Computed values

tantala (Ta2O5) (Pmmn, #59), (0 1 0) surface, 19.7 Å thick film
functional: DFT (PBEsol)
remark: doubtful: it includes the strain energy of another functional's geometry
surface energy: 0.86 J/m²